| Crystal | System | Functional | Remark | Result |
|---|---|---|---|---|
| an As vacancy with added O near the interface of Al2O3 on Ga-terminated GaAs(001) | 1.7 Å into the GaAs from interface 1, the upper cation-terminated (001) face of GaAs against Al2O3 | HISS | one site in one model; the defect moves or rebonds away from this site; not checked against measurements | binding energy (positive if bound) relative to a free O atom (Fermi level at the CBM of GaAs) 4.72 eV |
| V_N–O complex near the Si(001)/Si₃N₄ interface | at a depth of 0.3 Å in amorphous Si₃N₄ from interface 1 | HISS | one site in one model; the carrier is trapped on other atoms nearby; the defect moves or rebonds away from this site; includes a wider rearrangement of the stack; not checked against measurements | binding energy (positive if bound) relative to a free O atom (charge 0 before and after) 9.10 eV |